First-principles data

Y3AlN [Pm-3m] | r2SCAN | cell volume per atom 21.7 Å³/atom
lithium gold hydride (LiAuH₂) [R3̄m] | HSE06 | cell volume per atom 10.8 Å³/atom
zirconium gallium carbide (Zr₂GaC) [P6₃/mmc] | r2SCAN | cell volume per atom 17.0 Å³/atom
LaPtZn2 [R3m] | PBEsol | cell volume per atom 20.6 Å³/atom
Ni-In compound NiIn [P6₃/mmc] | r2SCAN+rVV10 | cell volume per atom 17.1 Å³/atom
stannite ZnCu₂SiTe₄ [I4̄2m] | SCAN | cell volume per atom 26.1 Å³/atom
Mg4LaAg [P4/mmm] | WC | cell volume per atom 23.1 Å³/atom
PdCuNiSn2 [P3m1] | SevenNet-0 (machine-learned potential) | cell volume per atom 17.8 Å³/atom